{"compound": "V₂N", "space_group": "#162", "system": "point defect Oᵢ, a further low-energy defect structure, host N dislodged to an off-lattice position by O taking its site, 6 V and 1 N around the O atom, which lies 0.17 Å from the closest ideal N site", "method": "DFT (r2SCAN)", "energy quantum of the softest of the three localised oxygen vibrations with the host held fixed [meV]": 59, "energy quantum of the second-highest of the three localised oxygen vibrations with the host held fixed [meV]": 59, "energy of the highest of the three local vibrational modes of O in a frozen host lattice [meV]": 67}